At the DFT (PBEsol) level, MnB4 (manganese tetraboride) (space group Pnnm, orthorhombic) (+3% biaxial strain in the (100) plane, other dimensions held) (remark: doubtful) shows an E_strain of 28.61 meV per atom.
According to r2SCAN meta-GGA, LiTaO3 (space group R-3c) (+2.25% shear strain between [0001] and [1-100]) has an E_strain of 2.066 meV per atom and a shearing stress of 2.768 GPa.
At the DFT (PBEsol) level, argyrodite Li6PO5Br (+1.5% biaxial strain in the (001) plane, other dimensions held) shows an E_strain of 1.614 meV per atom and a ⟨σ∥⟩ (tension positive) of 2.062 GPa.
At the r²SCAN+D3(BJ) level, C6H8N10O10 (space group P-1, triclinic) (+1.6% biaxial strain in the (010) plane) shows an E_strain of 0.572 meV per atom and a ⟨σ∥⟩ (tension positive) of 0.567 GPa.
According to r2SCAN meta-GGA, Hg5S3Se2 (space group Cm, monoclinic) (+1.6% uniaxial strain along [010]) has an E_strain of 0.846 meV per atom and a stress along the uniaxial loading direction (positive for tension) of 0.633 GPa.
At the SevenNet-0+D3(BJ) (machine-learned potential) level, AlGa4As3Sb2 (space group Imm2, orthorhombic) (+1.5% biaxial strain in the (100) plane) shows an E_strain of 3.312 meV per atom and a ⟨σ∥⟩ (tension positive) of 1.405 GPa.
According to PET-OMat-S (machine-learned potential), MnZrO3 (space group R3c) (+1.5% biaxial strain in the (0001) plane, other dimensions held) has an E_strain of 6.592 meV per atom and a ⟨σ∥⟩ (tension positive) of 5.492 GPa.
At the EAM (force field) level, CuPtCo5 (space group I4mm, tetragonal) (+0.75% shear strain between [110] and [001]) shows an E_strain of 0.197 meV per atom and a shearing stress of 0.719 GPa.
At the MACE-MPA-0 (machine-learned potential) level, SnGaFe4Os2 (space group Amm2, orthorhombic) (+1.2% biaxial strain in the (010) plane) shows an E_strain of 3.007 meV per atom and a ⟨σ∥⟩ (tension positive) of 2.884 GPa.
According to MACE-MPA-0 (machine-learned potential), PtCoTi6 (space group I4/mmm, tetragonal) (+2% biaxial strain in the (001) plane) has an E_strain of 4.982 meV per atom and a ⟨σ∥⟩ (tension positive) of 2.633 GPa.
According to DFT (PBEsol), CuSrO2 (space group Cmcm, orthorhombic) (-2% uniaxial strain along [010]) (remark: doubtful) has an E_strain of 2.348 meV per atom and a stress along the uniaxial loading direction (positive for tension) of -2.799 GPa.
According to SevenNet-l3i5 (machine-learned potential), SrCaIrGaO6 (space group Cm) (+2% uniaxial strain along [001]) has an E_strain of 2.793 meV per atom and a stress along the uniaxial loading direction (positive for tension) of 3.750 GPa.